formula  case  method  remark  isotropic hyperfine constant A_iso of ¹¹⁵In [MHz]  principal hyperfine parameter Aii of ¹¹⁵In (smallest in magnitude) [MHz]  A_mid(¹¹⁵In) (hyperfine principal value of intermediate magnitude) [MHz]  strongest principal hyperfine coupling to the indium-115 nucleus [MHz]
amorphous indium gallium zinc oxide with an atomic ratio of In:Ga:Zn = 2:3:1  In atom (neighbours O at 2.05, 2.10, 2.12, 2.13 and 2.21 Å; nearest metal Ga at 3.04 Å; 4.11 Å from the defect) at an O vacancy (charge +1; the missing O was bonded to 1 In and 2 Ga; nearest metals Ga at 1.8 Å, In at 2.0 Å, Ga at 2.2 Å, Zn at 3.0 Å and In at 3.2 Å)  HSE06 on r²SCAN geometries  not checked against measurements; a learned potential made the glass; this method's Ga and In couplings were 30 to 70% too small in two measured radicals; the isotropic part lacks core polarization; this form is never the stable one in HSE06  50.8  47.9  48.7  55.7
amorphous InGaZnO4 (cooled at 3 K/ps)  In atom (neighbours O at 2.07, 2.11, 2.13, 2.20, 2.39 and 2.40 Å; nearest metal Zn at 2.84 Å; 5.5 Å from the defect) at an O vacancy with one H 2.8 Å away (charge 0; as H on metal; the missing O was bonded to 1 Ga and 3 Zn; the metals nearest to the vacant site are Zn at 1.9 Å, In at 2.2 Å, Zn at 2.6 Å, Zn at 2.7 Å and Zn at 3.1 Å)  r2SCAN meta-GGA  not checked against measurements; a learned potential made the glass; it may ionize in a larger cell; this method's Ga and In couplings were 30 to 70% too small in two measured radicals; the isotropic part lacks core polarization; this form is never the stable one in HSE06  74.0  72.3  72.4  77.5
amorphous indium gallium zinc oxide with an atomic ratio of In:Ga:Zn = 2:1:3  In atom (neighbours O at 2.15, 2.16, 2.19 and 2.44 Å; nearest metal Zn at 3.03 Å; 1.8 Å from the defect) with the most spin in its sphere at an O vacancy with one H 3.0 Å away (charge 0; as H on metal; the missing O was bonded to 2 In and 2 Zn; the metals nearest to the vacant site are In at 1.8 Å, Zn at 2.1 Å, Zn at 2.1 Å, Zn at 2.5 Å and Zn at 3.4 Å)  HSE06 on r²SCAN geometries  not checked against measurements; a learned potential made the glass; the structure isn't a minimum in HSE06; this method's Ga and In couplings were 30 to 70% too small in two measured radicals; the isotropic part lacks core polarization; this form is never the stable one in HSE06  3265  3188  3192  3415
amorphous indium gallium zinc oxide with an atomic ratio of In:Ga:Zn = 2:1:2  In atom (neighbours O at 2.05, 2.08, 2.18 and 2.24 Å; H at 2.23 Å; nearest metal In at 3.13 Å; 1.89 Å from the defect) at an O vacancy with one H 3.6 Å away (charge 0; as H on metal; the missing O was bonded to 1 In, 1 Ga and 1 Zn; the metals nearest to the vacant site are In at 1.9 Å, In at 2.0 Å, In at 2.1 Å, In at 3.3 Å and In at 3.8 Å)  LAK on r²SCAN geometries  not checked against measurements; a learned potential made the glass; the isotropic part lacks core polarization; this form is never the stable one in HSE06  717  653  665  835
a-InZnO (In:Zn = 1:3)  In atom (neighbours O at 2.07, 2.09, 2.18 and 2.21 Å; nearest metal Zn at 2.99 Å; 2.61 Å from the defect) at an O vacancy holding one H (charge 0; as H on metal; the missing O was bonded to 2 In and 2 Zn; nearest metals In at 2.0 Å, Zn at 2.1 Å, Zn at 2.3 Å, In at 2.6 Å and Zn at 2.7 Å)  r2SCAN meta-GGA  not checked against measurements; a learned potential made the glass; it may ionize in a larger cell; this method's Ga and In couplings were 30 to 70% too small in two measured radicals; the isotropic part lacks core polarization; this form is never the stable one in HSE06  1022  978  982  1107
amorphous In-Ga-Zn oxide (In:Ga:Zn = 3:1:2)  In atom (neighbours O at 2.08, 2.08, 2.09, 2.21 and 2.25 Å; nearest metal In at 3.18 Å; 4.88 Å from the defect) at an O vacancy with one H 2.2 Å away (charge 0; as H on metal; the missing O was bonded to 2 In and 1 Ga; the metals nearest to the vacant site are Ga at 1.7 Å, In at 2.0 Å, In at 2.4 Å, Ga at 3.4 Å and Zn at 3.5 Å)  LAK on r²SCAN geometries  not checked against measurements; a learned potential made the glass; the isotropic part lacks core polarization; this form is never the stable one in HSE06  120  115  116  130
amorphous In-Ga-Zn oxide (In:Ga:Zn = 1:1:2)  In atom (neighbours O at 2.05, 2.11, 2.11, 2.12 and 2.13 Å; nearest metal Zn at 2.94 Å; 5.02 Å from the defect) at an O vacancy with one H 3.4 Å away (charge 0; as H on metal; the missing O was bonded to 2 Ga and 1 Zn; the metals nearest to the vacant site are Ga at 1.3 Å, Ga at 2.0 Å, Zn at 2.6 Å, Zn at 3.1 Å and Zn at 3.4 Å)  HSE06 on r²SCAN geometries  not checked against measurements; a learned potential made the glass; this method's Ga and In couplings were 30 to 70% too small in two measured radicals; the isotropic part lacks core polarization; this form is never the stable one in HSE06  88.0  84.0  85.0  95.0
amorphous indium gallium zinc oxide with an atomic ratio of In:Ga:Zn = 2:1:1  In atom (neighbours O at 2.05, 2.12, 2.12 and 2.14 Å; nearest metal Ga at 2.97 Å; 1.92 Å from the defect) at an O vacancy with one H 3.2 Å away (charge 0; as H on metal; the missing O was bonded to 2 Ga and 1 Zn; the metals nearest to the vacant site are Ga at 1.8 Å, In at 1.9 Å, Zn at 1.9 Å, Ga at 3.2 Å and Ga at 3.3 Å)  r2SCAN meta-GGA  not checked against measurements; a learned potential made the glass; this method's Ga and In couplings were 30 to 70% too small in two measured radicals; the isotropic part lacks core polarization; this form is never the stable one in HSE06  717  671  680  800
amorphous In-Ga-Zn oxide (In:Ga:Zn = 5:1:3)  In atom (neighbours O at 2.07, 2.12, 2.15 and 2.23 Å; nearest metal Ga at 2.98 Å; 2.04 Å from the defect) with the most spin in its sphere at an O vacancy with one H 2.3 Å away (charge 0; as H on metal; the missing O was bonded to 3 In and 1 Zn; the metals nearest to the vacant site are In at 1.9 Å, In at 2.0 Å, In at 2.7 Å, Zn at 2.7 Å and In at 3.4 Å)  HSE06 on r²SCAN geometries  not checked against measurements; a learned potential made the glass; the structure isn't a minimum in HSE06; this method's Ga and In couplings were 30 to 70% too small in two measured radicals; the isotropic part lacks core polarization; this form is never the stable one in HSE06  1559  1490  1493  1694
a-InZnO (In:Zn = 5:1)  In atom (neighbours O at 2.04, 2.04 and 2.15 Å; nearest metal Zn at 3.13 Å; 2.71 Å from the defect) with the most spin in its sphere at an O vacancy holding one H (charge 0; as H on metal; the missing O was bonded to 4 In; nearest metals In at 1.8 Å, In at 2.4 Å, In at 2.7 Å, In at 2.7 Å and Zn at 3.4 Å)  LAK on r²SCAN geometries  not checked against measurements; a learned potential made the glass; it may ionize in a larger cell; the isotropic part lacks core polarization; this form is never the stable one in HSE06  3630  3526  3528  3836
amorphous indium gallium zinc oxide with an atomic ratio of In:Ga:Zn = 1:4:1  In atom (neighbours O at 2.08, 2.11, 2.12, 2.16 and 2.16 Å; nearest metal Ga at 3.10 Å; 5.75 Å from the defect) at an O vacancy holding one H (charge 0; as H on metal; the missing O was bonded to 1 In, 1 Ga and 1 Zn; nearest metals In at 1.9 Å, Ga at 1.9 Å, Zn at 2.3 Å, Ga at 3.5 Å and Ga at 3.7 Å)  HSE06 on r²SCAN geometries  not checked against measurements; a learned potential made the glass; it may ionize in a larger cell; this method's Ga and In couplings were 30 to 70% too small in two measured radicals; the isotropic part lacks core polarization; this form is never the stable one in HSE06  273  270  270  281
a-InZnO (In:Zn = 1:1)  In atom (neighbours O at 2.15, 2.20, 2.20, 2.25, 2.25 and 2.26 Å; nearest metal Zn at 2.99 Å; 5.7 Å from the defect) at an O vacancy holding one H (charge 0; as H on metal; the missing O was bonded to 2 In and 1 Zn; nearest metals Zn at 1.9 Å, In at 2.1 Å, In at 2.9 Å, In at 3.2 Å and In at 3.4 Å)  HSE06 on r²SCAN geometries  not checked against measurements; a learned potential made the glass; it may ionize in a larger cell; this method's Ga and In couplings were 30 to 70% too small in two measured radicals; the isotropic part lacks core polarization; this form is never the stable one in HSE06  69.4  68.6  68.9  70.6